Computed values

compound & space group & functional & remark & ω_max(Γ) [cm-1] \\
\hline
Rh3Ti2Y & P4/mmm, no. 123 & PET-OMAD-S (machine-learned potential) & without LO-TO splitting & 268 \\